Simulation summary

- 3C-silicon carbide (space group F-43m, no. 216), substitutional Zr on the C site (Zr_C), charge +2, Zr relaxed off the site, like an interstitial beside a vacancy, no free-carrier scattering, 1e20 defects/cm³: PBEsol (partly with r2SCAN force constants) + T-matrix and Boltzmann transport (remark: the same calculation in r2SCAN missed its lab check on dopants that give free carriers; the defect's scattering is probably a little low; may not be converged in the phonon mesh; from a small supercell, whose images affect the defect strongly) phonon thermal conductivity at 200 K 192 W/(m K), phonon thermal conductivity at 400 K 114 W/(m K), phonon thermal conductivity at 600 K 85.0 W/(m K)